Calculated properties

DFT-HSE06 run on normal spinel Al2MgO4, W interstitial (W(i)) (remark: a lower state may be missing; the guest may have taken a host atom's site; spin-orbit coupling matters here, and is left out; less sure for a partly filled d or f shell; the host's gap may be too narrow; this method missed its lab check) finished: transition level above valence band (+5/+4) = 1.87 eV, transition level below conduction band (+5/+4) = 5.31 eV
LAK on r²SCAN geometries run on a-Ga-Zn-O (cation ratio Ga:Zn = 5:1), O atom (bonded to 3 Ga; 3.65 Å from the defect) at interstitial H (charge -1; as a hydroxyl; nearest metals Ga at 2.2 Å, Zn at 2.5 Å, Ga at 2.5 Å, Ga at 2.7 Å and Ga at 3.1 Å) (remark: such values missed their lab check; a learned potential made the glass; metals trap two of the electrons; includes a lasting rearrangement of the glass) finished: quadrupole coupling C_Q of ¹⁷O = 3.47 MHz